formula  space group  case  functional  remark  result
HfO$_{2}$ + 6.25 at.% Sm (cation basis), orthorhombic Pbca, antipolar, with 1.56% of O sites empty to balance the dopant charge  -  fully relaxed Hf$_{30}$Sm$_{2}$O$_{63}$ supercell, one special quasi-random structure  r²SCAN  not checked against measurements  energy above the polar orthorhombic phase (Pca2_1) -11.8 meV per formula unit
Si$_{2}$H$_{6}$* → 2 SiH$_{3}$* on F-precovered Mo(110) (7.1 F/nm²)  -  A = 1.12 nm²  harmonic transition-state theory on r2SCAN+rVV10//rev-vdW-DF2  the same calculation in rev-vdW-DF2 missed its lab check on clean surfaces' barriers; the layer rearranges into a higher form than its reference, and a lower one may exist; further bonds break past the saddle  log10 of the reactive sticking probability at 300 °C, assuming no blocking by the layer 0.0
the gas-phase reaction Sn(NMe2)4 → SnH(NMe2)3 + MeN=CH2  -  -  ωB97M-V//PBE0-D3(BJ)  not checked against measurements  298 K reaction enthalpy 96.0 kJ/mol; free energy change ΔG for the reaction at 298 K, 1 bar 40 kJ/mol; free energy change ΔG for the reaction at 500 K, 1 bar 0.0 kJ/mol; free energy change ΔG for the reaction at 700 K, 1 bar -39 kJ/mol
scandium trialuminide  Pm$\bar{3}$m  vacancy-mediated migration of indium, substitutional on the Al site, paired with V_Al  r²SCAN  -  Q$_{Bader}$(In), lowest-energy state -0.95 e; magnetic moment of In in the lowest-energy state 0.0 Bohr magnetons; ground-state relaxation volume 5.7 Å³; d$_{min}$(In-Al) in the lowest-energy configuration 2.87 Å; d$_{min}$(In-Sc) in the lowest-energy configuration 2.90 Å
aqueous cleavage of the Si-H bond of SiH-H on an edge of a ten-atom cage cut from silicon and capped with H, as on a (100) face (a cluster model of silicon) by water  -  pure water, 3 explicit water molecules added, direct reaction, no adduct formed  LC-ωPBE-D3(BJ)/SMD//B3LYP-D4  this method missed its lab check  Gibbs free energy of association of the separated reactants into the reactant complex at 25 °C 18.5 kJ/mol; activation free energy ΔG‡ for Si–H scission with Si–O bond formation and 4 H transfers at 25 °C (referenced to infinitely separated reactants) 134.2 kJ/mol; relative Gibbs energy of the post-reaction complex (25 °C, separated reactants as zero) -30.5 kJ/mol
Si$_{27}$C$_{18}$O$_{45}$H$_{54}$ model of organosilicate glass (SiCOH) with a methyl-to-silicon ratio of 2:3  -  one H2 molecule, at the saddle point of the hop through one cell's limiting aperture, a ring window of 11 Si and 11 O atoms, centered 1.8 Å from the closest atom of the undeformed glass, nearest contact H–O 2.29 Å  r2SCAN+rVV10  the glass is a bond-switching model; the top is approximate, as no saddle converged  total Bader charge of the molecule 0.00 e; bond length of the molecule 0.740 Å; largest atomic displacement u$_{max}$ (glass atoms only) 0.66 Å; deformation energy of the glass 0.17 eV
a free-standing (011) film of 8 cation layers cut from polar orthorhombic (Pca21) ZrO2  -  polar axis c, with 1 H2O taken up on each face per 38 Å² cell  one-shot HSE06 on r2SCAN+rVV10 orbitals and geometries  not checked against measurements  bulk energy of the parent phase with respect to monoclinic P21/c bulk 62.4 meV per cation
vacancy-compensated Si-doped rocksalt Al$_{0.67}$Sc$_{0.33}$N (Si on 18.8% and vacancies on 6.25% of all cation sites)  -  fully relaxed Al$_{20}$Sc$_{16}$Si$_{9}$N$_{48}$ supercell, one special quasi-random structure  LDA  not checked against measurements  a-axis lattice constant 4.154 Å